compound & space group & system & method & remark & result \\
\hline
H$_2$(ads) on bare monoclinic-phase HfO$_2$(001) & - & coverage 0.95 per nm², intact & rev-vdW-DF2//r2SCAN+rVV10 & the surface is metastable, as it has a lower form & electronic adsorption energy ΔE$_{ads}$, exothermic negative -0.17 eV \\
alpha-quartz SiO$_2$ & P3$_2$21, trigonal & O-S pair (O$_{i}$–S$_{O}$), charge +1, spin 1/2, about C1 symmetry, nucleus: S with 1 O at 1.57 Å and 1 Si at 2.17 Å, part of the defect and with the most spin & DD-PBE0 on HSE06 geometries & - & integrated spin magnetization in the atom's Voronoi volume 0.711 electrons \\